Simulation summary

tetragonal Ge1 Se4 Zn2 [#121] was studied in r2SCAN+rVV10, where its bulk modulus equals 44 GPa.

Within DD-RSH-CAM with spin-orbit coupling, Ag2InAlSe4 [I-4] is found to have a computed excess of the least direct gap over the band gap by DD-RSH-CAM of 0.00 eV.

hexagonal Al6 Co1 Ge2 [#189] was studied in r2SCAN, where its shear modulus equals 57 GPa and its Young's modulus equals 142 GPa.

Y2W2O7 [Cm] was studied in HSE06, where its computed band gap equals 0.8 eV.